Computed values

BaAs2O6 (space group P-31m) by r2SCAN meta-GGA → net spin moment 0.0 Bohr magnetons per atom
Al4Y2Sr6O15 (space group C2, #5) by HSE06 hybrid DFT → net spin moment 0.0 Bohr magnetons per atom